First-principles data

- C16H11Cl7CoN3 (P-1): r2SCAN+rVV10 mean Bader basin volume (Co) 7.9 Å³, mean Bader basin volume (C) 9.8 Å³, mean Bader basin volume (N) 10.9 Å³, mean Bader basin volume (H) 5.7 Å³, mean Bader basin volume (Cl) 29.7 Å³
- Rh₂IrPt (P4/mmm): r²SCAN mean Bader basin volume (Rh) 13.2 Å³, mean Bader basin volume (Ir) 14.6 Å³, mean Bader basin volume (Pt) 15.9 Å³
- Y₃As₂P (P3̄m1): r²SCAN mean Bader basin volume (Y) 15.4 Å³, mean Bader basin volume (As) 33.4 Å³, mean Bader basin volume (P) 31.7 Å³
- YIr₄Zn₈ (I4/mmm): r²SCAN mean Bader basin volume (Y) 15.0 Å³, mean Bader basin volume (Ir) 20.5 Å³, mean Bader basin volume (Zn) 13.1 Å³
- Sc5SiTe5 (C2/m): r2SCAN+rVV10 mean Bader basin volume (Sc) 11.9 Å³, mean Bader basin volume (Si) 33.1 Å³, mean Bader basin volume (Te) 39.0 Å³
- TaRhPd (Cmcm): r²SCAN mean Bader basin volume (Ta) 12.9 Å³, mean Bader basin volume (Rh) 17.2 Å³, mean Bader basin volume (Pd) 16.1 Å³
- Tl3NiCl6 (P21/c): r2SCAN+U+rVV10 mean Bader basin volume (Tl) 27.9 Å³, mean Bader basin volume (Ni) 10.0 Å³, mean Bader basin volume (Cl) 27.8 Å³
- PrIn₂Cl₅ (Pnma): r2SCAN+rVV10 mean Bader basin volume (Pr) 19.0 Å³, mean Bader basin volume (In) 27.7 Å³, mean Bader basin volume (Cl) 29.4 Å³
- Ti2FePdCu2Al2 (P-4m2): r²SCAN mean Bader basin volume (Ti) 10.0 Å³, mean Bader basin volume (Fe) 18.1 Å³, mean Bader basin volume (Pd) 22.0 Å³, mean Bader basin volume (Cu) 16.1 Å³, mean Bader basin volume (Al) 8.7 Å³
- C₄H₈N₂O₅ (Pnma): r2SCAN+rVV10 mean Bader basin volume (C) 5.7 Å³, mean Bader basin volume (H) 2.7 Å³, mean Bader basin volume (O) 17.6 Å³, mean Bader basin volume (N) 13.2 Å³
- TaNiRuIr (Pmmm): r²SCAN mean Bader basin volume (Ta) 11.8 Å³, mean Bader basin volume (Ni) 11.1 Å³, mean Bader basin volume (Ru) 14.9 Å³, mean Bader basin volume (Ir) 17.5 Å³
- Ag3Zn2Al6 (R-3m): r²SCAN mean Bader basin volume (Ag) 19.5 Å³, mean Bader basin volume (Zn) 17.4 Å³, mean Bader basin volume (Al) 13.8 Å³